DFT results

Task: estimate the HSE12s result for Al2Ga4PSb2As3 [P1] (remark: doubtful: it includes the strain energy of another functional's geometry).
Answer: energy relative to the composition-weighted average of Ga4Al2PAs5 and Ga4Al2PSb5 in their R3 forms 14.53 meV/atom

Task: estimate the HSE12s result for Ga4Al2PSb4As [P1] (remark: doubtful: it includes the strain energy of another functional's geometry).
Answer: energy relative to the composition-weighted average of Ga4Al2PAs5 and Ga4Al2PSb5 in their R3 forms 3.855 meV/atom

Q: What does MS2 give for Al2Ga4PSb3As2 [P1] (remark: doubtful: it includes the strain energy of another functional's geometry)?
A: The energy relative to the composition-weighted average of Ga4Al2PAs5 and Ga4Al2PSb5 in their R3 forms is 17.15 meV/atom.